Simulation summary

With DFT (r2SCAN), we obtain for Mn3IrRhSe8 (space group #8) (remark: not the ground state) a mean Rh–neighbor distance (6 nearest neighbors) of 2.506 Å and a mean Ir–neighbor distance (6 nearest neighbors) of 2.505 Å.